Lu2CCl2 [R-3m] by HSE06 → computed direct gap E_g^dir 1.85 eV